Calculated properties

With r2SCAN, we obtain for a Ga atom (bonded to 4 O; 4.00 Å from the defect) at interstitial H (charge +1; as a hydroxyl; nearest metals Ga at 2.4 Å, In at 2.7 Å, Ga at 2.8 Å, Zn at 2.9 Å and Ga at 2.9 Å) in low-density a-InGaZnO4 (ρ = 5.53 g/cm³) (remark: not checked against measurements; a learned potential made the glass; without the cell's charged background, about 0.2 eV higher per unit of positive charge; with the core hole its sign may differ) a Ga 1s XPS binding energy shift (initial-state approximation) referenced to the mean of all Ga sites in the defect-free film of 0.31 eV and an initial-state gallium 1s core-electron binding energy minus that of the same atom without the defect of 0.02 eV.